PBE+D3(BJ) predicts that Ga4Se3Te (P3m1) ([1-100]–[0001] shear strain: +2.25%) has a mean electron effective mass of 0.09 m_e.
GLLB-SC predicts that Ga2AlAs3 (Imm2) (+4.5% biaxial strain in the (001) plane, other dimensions held) has a mean electron effective mass of 0.04 m_e.
LDA gives SnSi3O8 (P3m1) a mean electron effective mass of 0.79 m_e.
GFN1-xTB (tight binding) predicts that B6NP5 (Cm) ([100]–[010] shear strain: +1.5%) has a mean electron effective mass of 0.72 m_e.